Computed values

Formula & Symmetry & System & Theory & Remark & Result \\
\hline
Pt$_{2}$Pd$_{3}$ & I4/mmm, #139 & - & r2SCAN meta-GGA & - & E$_{f}$ -0.03 eV atom⁻¹ \\
Cu$_{2}$CdSnS$_{2}$Te$_{2}$ & Fmm2, #42 & - & PET-OMat-S (machine-learned potential) & - & Debye temperature Θ$_{D}$ from the average sound velocity 214.9 K \\
Sc3AlN4 & Pm-3m & - & DFT (PBEsol) & without LO-TO splitting & highest Γ-point phonon frequency 560 cm-1 \\
Cr3Si-type V$_{3}$Ni & - & - & PET-OMAD-S (machine-learned potential) & - & isotropic shear modulus μ (Hill approximation) 101.8 GPa; isotropic Young's modulus in the Voigt–Reuss–Hill (VRH) scheme 261.2 GPa; elastic tensor component C$_{11}$ 367.0 GPa; elastic tensor component C$_{12}$ 117.6 GPa; elastic tensor component C$_{44}$ 88.83 GPa; Poisson's ratio (Hill) 0.283 \\
Ta$_{2}$CrMn$_{2}$Re & C2/m, #12 & - & BLYP & - & computed energy gap 0.00 eV \\
MgAg$_{2}$SiSe$_{4}$ & I$\bar{4}$, #82 & - & HSE06 hybrid DFT & - & E$_{f}$ -0.65 eV atom⁻¹ \\
YAgSSe & Cmm2, #35 & uniaxial strain ∥ [010]: +1.5% & vdW-DF-cx & - & E$_{strain}$ 1.381 meV per atom; σ (uniaxial, tension positive) 1.324 GPa \\
stannite Cu$_{2}$CdGeTe$_{4}$ & - & uniaxial strain ∥ [001]: -0.8% & r²SCAN+D3(BJ)-ATM & - & volume per atom 28.2 Å³/atom \\
Nb$_{2}$VCN$_{2}$ & Cm, #8 & - & vdW-DF3-opt1 & - & computed energy gap 0.00 eV \\
ScZr$_{2}$N & Cmmm, #65 & - & DFT (PBEsol) & - & E$_{f}$ -0.99 eV atom⁻¹ \\
Al3GaSb4 & P-43m & - & DFT (PBEsol) & - & mean κ$_{lat}$ (T = 300 K) 33.48 W/m·K; mean phonon thermal conductivity κ$_{ph}$ at 300 K, excluding phonon-isotope scattering 34.12 W/m·K \\
Sc$_{5}$Ni$_{3}$ & P4/mmm, #123 & - & HSE06 hybrid DFT & - & lowest Γ-point phonon frequency excluding acoustic modes (imaginary reported as negative) 58.13 cm-1 \\